alpha-quartz GeO2 (P3121), interstitial Ta by r2SCAN => d_min(Ta–O), q = +5 1.81 angstrom
Ta(CH3C(CH2)(CH3)N)(N(CH3)2)3 adsorbed on N-terminated ε-TaN(10-11) by optB88-vdW//rev-vdW-DF2 (remark: the same calculation in rev-vdW-DF2 missed its lab check) => formation energy (reference phases: Ta(s), CH4(g), NH3(g), H2(g)) 3.26 eV
rutile-structured TiO2 with Ti-site Sn substitution (1 in 8 f.u.), (110) film at +2% biaxial strain, space group Cm, the ideal rutile cell's axes a ≤ b by r²SCAN+rVV10 (remark: not checked against measurements; the cell is polar, so this may be a frozen ferroelectric's response; undoped rutile TiO2 comes out much too soft; includes local shifts around the defects) => ionic polarization calculated from formal charges 8.2 μC/cm2
isolated neutral O–Ba atom pair, lowest electronic state found, relative to the separated-atom limit by scalar-relativistic LDA (remark: not checked against measurements) => interaction energy at a separation of 0.5 Å 861.1 eV, interaction energy at a separation of 0.6 Å 490.3 eV, interaction energy at a separation of 0.7 Å 297.9 eV, interaction energy at a separation of 0.8 Å 184.1 eV, interaction energy at a separation of 0.9 Å 109.8 eV, interaction energy at a separation of 1 Å 62.79 eV
(La, F)-codoped HfO2 in the antipolar Pbca structure (3.12% cation and 1.56% anion substitution, respectively), σ = 0, single SQS configuration, Hf31LaO63F by LDA (remark: not checked against measurements) => short lattice constant of the pseudocubic cell 4.974 angstrom, intermediate axis length of the pseudocubic unit cell 5.024 angstrom, longest cell edge in the pseudocubic setting 5.189 angstrom
cubic Ir (Fm-3m), freestanding 1.78-nm-thick (111)-oriented thin film, 8-atomic-layer slab, ordered O adsorption on the top side at 7.8 × 10¹⁴ atoms/cm², conduction along [10-1] at 300 K, site-projected within atomic spheres by r2SCAN => layer-resolved ballistic conductance fraction (layer 6 from the top) 11.1 %, layer-resolved ballistic conductance fraction (layer 7 from the top) 13.6 %, layer-resolved ballistic conductance fraction (layer 8 from the top) 15.7 %
tBuOH adsorbed on hydroxylated α-Al2O3(0001), with 15.3 bridging OH per nm², non-dissociative adsorption, θ = 0.73 nm⁻² by r²SCAN+rVV10 => Bader net charge on the adsorbed molecule or its fragments -0.02 e, adsorption-induced change in vacuum level, ΔE_vac 0.00 eV
isolated neutral Kr–Nb atom pair, different orbitals for different spins, lowest state found by scalar-relativistic PBE0 (remark: unlike r2SCAN's) => twice the total spin projection (2S_z) at 0.6 Å 1, twice the total spin projection (2S_z) at 0.7 Å 1, twice the total spin projection (2S_z) at 1.6 Å 3
pristine (111) facet of Au, ordered monolayer of the thiol C18H38S (R-SH → RS* + ½ H2, R = octadecyl), Γ = 3.92 molecules nm⁻², 2/cell by optB88-vdW on rev-vdW-DF2 geometries (remark: this kind of calculation missed its lab check; without the metal adatoms that real thiolates bind; such changes were mostly too negative; noisy by about 0.05 eV; without the herringbone reconstruction) => work function shift ΔΦ on coating -1.42 eV
amorphous SiBCN with 8% H (modelled as Si28B24N54C8H10), one NH3 molecule, at one cell's lowest site, centred 1.95 Å from the nearest atom of the undisturbed glass, closest contact N to B 1.61 Å by r²SCAN on r²SCAN+rVV10 geometries (remark: not checked against measurements; the glass is a bond-switching model; for the intact gas, which may also react with the glass) => energy of solution from the gas phase (negative if energetically favourable) -0.77 eV
wurtzite Al0.67Sc0.33N with Zn on 2.08% of the cation sites and Hf on 2.08% of the cation sites, stress-free, one quasi-random Al30Sc16HfZnN48 cell, single domain by HSE06 (remark: not checked against measurements) => piezoelectric stress coefficient e33 2.63 C m⁻², piezoelectric stress coefficient e31 -0.72 C m⁻², piezoelectric stress coefficient e15 -0.23 C m⁻², e31,f -2.47 C m⁻²
zinc-blende InAs (F-43m), Mo on In's site, with the pure elements as reservoirs by rev-vdW-DF2 with HSE06 band edges (remark: not checked against measurements) => defect formation enthalpy with the Fermi energy at midgap 1.91 eV, lowest-formation-energy charge state at midgap 1 e